Crystal  Case  Method  Distance from Hf to its nearest bonded O neighbour [angstrom]  Maximum Hf–O bond length [angstrom]  Hf–O bond length to the adsorbate [angstrom]
hydroxylated m-HfO2(-111) with terminal and bridging OH coverages of 2.3 and 2.3 nm⁻²  surface Hf atom (bonded to 6 O, and to O of the adsorbate; 1.8 Å below the adsorbate-free surface's top heavy atom) beside intact adsorbed tBuOH, areal coverage of 0.76 per square nanometer  r²SCAN+rVV10  2.07  2.27  2.32